Computed values

Task: estimate the r2SCAN result for a neutral H interstitial in KNiAu3C6N6 (P312) (34-atom cell).
Answer: largest shift of a host atom 1.067 Å

Q: What does r2SCAN give for a neutral Ba interstitial in KBaSb (P31m) (cell size N$_{atoms}$ = 27)?
A: The largest shift of a host atom is 1.969 Å.

Q: What does r2SCAN give for neutral C in an interstitial position in YGe (C2/c) (cell size N$_{atoms}$ = 32)?
A: The largest shift of a host atom is 0.241 Å.

Task: estimate the r2SCAN result for neutral Xe in an interstitial position in BaCa$_6$Mg$_2$ (P4/mmm) (cell size N$_{atoms}$ = 36).
Answer: largest shift of a host atom 0.487 Å

Task: estimate the r2SCAN result for a neutral Si interstitial in La2Ru5Si4 (Fmmm) (33-atom cell).
Answer: largest shift of a host atom 0.588 Å

Q: What does r2SCAN give for a neutral O interstitial in Zn2CrAl3O8 (R-3m) (28-atom cell)?
A: The largest shift of a host atom is 0.867 Å.

Q: What does r2SCAN give for a neutral Cu interstitial in Si4CGe3 (C2) (64-atom cell)?
A: The largest shift of a host atom is 0.123 Å.

Task: estimate the PBEsol result for a neutral At monovacancy (7-fold site) in BaH$_2$At (Cm) (cell size N$_{atoms}$ = 32).
Answer: largest shift of a host atom 0.252 Å

Task: estimate the r²SCAN+rVV10 result for a neutral F interstitial in NbMoSeTe3 (P3m1) (24-atom cell).
Answer: largest shift of a host atom 0.103 Å

Q: What does r2SCAN give for neutral Cu in an interstitial position in Pb$_4$Sn$_2$Se$_3$Te$_3$ (P1) (cell size N$_{atoms}$ = 24)?
A: The largest shift of a host atom is 0.806 Å.

Q: What does r2SCAN give for neutral H in an interstitial position in SnGe$_2$STe$_2$ (Pm) (cell size N$_{atoms}$ = 24)?
A: The largest shift of a host atom is 0.678 Å.

Task: estimate the r2SCAN result for neutral C in an interstitial position in Nb$_6$PdGa (Pm$\bar{3}$) (cell size N$_{atoms}$ = 32).
Answer: largest shift of a host atom 0.432 Å

Task: estimate the r2SCAN result for a neutral Zn interstitial in ScNiZn$_3$ (Pm$\bar{3}$m) (cell size N$_{atoms}$ = 30).
Answer: largest shift of a host atom 0.225 Å

Q: What does r2SCAN give for a neutral Ar interstitial in Li3As (P63/mmc) (24-atom cell)?
A: The largest shift of a host atom is 0.503 Å.

Task: estimate the r2SCAN result for a neutral As interstitial in Sr2Cu4GeAs3 (P-4m2) (30-atom cell).
Answer: largest shift of a host atom 1.081 Å

Q: What does r2SCAN give for neutral N in an interstitial position in CaPdIn$_5$ (P4/mmm) (cell size N$_{atoms}$ = 28)?
A: The largest shift of a host atom is 0.069 Å.

Q: What does r2SCAN give for neutral F in an interstitial position in lanthanum diselenide (LaSe$_2$) (C2/m) (cell size N$_{atoms}$ = 24)?
A: The largest shift of a host atom is 0.489 Å.

Task: estimate the r2SCAN result for a neutral Al vacancy (site 1 of 4) in In2Al4N3P3 (P1) (24-atom cell).
Answer: largest shift of a host atom 1.051 Å

Task: estimate the r2SCAN result for neutral H in an interstitial position in Pd$_3$As (P1) (cell size N$_{atoms}$ = 32).
Answer: largest shift of a host atom 0.066 Å

Q: What does r2SCAN give for neutral O in an interstitial position in Sr$_3$Au$_4$Cu$_2$ (C2/m) (cell size N$_{atoms}$ = 27)?
A: The largest shift of a host atom is 0.368 Å.

Task: estimate the r2SCAN result for a neutral Te interstitial in Li$_2$YBiTe$_4$ (P2/m) (cell size N$_{atoms}$ = 32).
Answer: largest shift of a host atom 1.887 Å

Task: estimate the r2SCAN result for a neutral N interstitial in MgHf4N5 (I4/m) (30-atom cell).
Answer: largest shift of a host atom 0.761 Å

Q: What does r2SCAN give for a neutral P interstitial in PdPS (P213) (24-atom cell)?
A: The largest shift of a host atom is 1.480 Å.

Task: estimate the r2SCAN result for a neutral Te interstitial in Zn3Se2Te (P3m1) (48-atom cell).
Answer: largest shift of a host atom 1.172 Å